Calculations on the (001) face of monoclinic MoMn2F7 (space group P2_1) with r²SCAN+U yield a specific surface energy of 0.41 J m-2.

Calculations on the (21-30) surface of D019 Fe3Ga (space group P63/mmc) with DFT-r2SCAN yield a specific surface energy of 1.96 J m-2.

With DFT-r2SCAN, we obtain for the (010) face of orthorhombic Li5BO4 (space group Pmmn) a specific surface energy of 0.78 J m-2.

Calculations on the (11-23) face of rhombohedral OsBi2LiO6 (space group R3) with DFT-r2SCAN yield a specific surface energy of 0.69 J m-2.

Calculations on the (10-10) face of hexagonal Ir2FeB (space group P6_3/mmc) with DFT-r2SCAN yield a specific surface energy of 2.23 J m-2.

With DFT-r2SCAN, we obtain for the (111) face of cubic Fe3VScLu (space group P2_13) a specific surface energy of 2.00 J m-2.

Calculations on the (101) surface of K2PrCl5 (space group Pnma) with r²SCAN+rVV10 yield a specific surface energy of 0.31 J m-2.

With r²SCAN+rVV10, we obtain for the (210) face of orthorhombic BeBrF (space group Pbcm) a specific surface energy of 0.10 J m-2.

With DFT-r2SCAN, we obtain for the (100) face of orthorhombic Li2NaB3C3 (space group Pnma) a specific surface energy of 1.01 J m-2.

With DFT-r2SCAN, we obtain for the (001) face of tetragonal CoMg2O4 (space group P4_122) (remark: may be polar) a specific surface energy of 1.40 J m-2.

With r²SCAN+rVV10, we obtain for the (010) surface of CNCl (space group Pmmn) a specific surface energy of 0.11 J m-2.

Calculations on the (20-21) face of hexagonal Zr3O (space group P6/mmm) with DFT-PBEsol yield a specific surface energy of 1.98 J m-2.

With DFT-r2SCAN, we obtain for the (102) face of tetragonal VNaS2 (space group I-42d) a specific surface energy of 0.50 J m-2.

With DFT-r2SCAN, we obtain for the (10-3) face of monoclinic Sc3YO6 (space group P2_1/m) a specific surface energy of 1.45 J m-2.

With DFT-r2SCAN, we obtain for the (110) face of cubic TiBa4As4 (space group P-43n) (remark: perhaps lowered by a distortion) a specific surface energy of 0.84 J m-2.

Calculations on the (110) face of cubic Ir3Fe (space group Pm-3m) with DFT-r2SCAN yield a specific surface energy of 2.66 J m-2.

Calculations on the (211) surface of CaMgCu4 (space group F-43m) with DFT-r2SCAN yield a specific surface energy of 1.20 J m-2.

Calculations on the (100) face of orthorhombic In8P6S3 (space group Imm2) with r²SCAN+rVV10 yield a specific surface energy of 0.76 J m-2.

With r²SCAN+rVV10, we obtain for the (013) face of orthorhombic Rb3SbTe4 (space group Pnma) a specific surface energy of 0.32 J m-2.

With DFT-r2SCAN, we obtain for the (11-21) face of hexagonal GaCo3Zr3Si2 (space group P-62m) a specific surface energy of 2.00 J m-2.

With r²SCAN+rVV10, we obtain for the (01-11) face of trigonal SnCd2As2 (space group P-3m1) a specific surface energy of 0.52 J m-2.

With DFT-r2SCAN, we obtain for the (0001) surface of Zr2Nb6Fe11 (space group P-6m2) a specific surface energy of 2.45 J m-2.

Calculations on the (301) face of tetragonal Zn4Cr2Lu (space group I4/mmm) with DFT-r2SCAN yield a specific surface energy of 1.68 J m-2.

With DFT-r2SCAN, we obtain for the (100) face of skutterudite CoAs3 (nonmagnetic calculation) (remark: may be polar) a specific surface energy of 1.19 J m-2.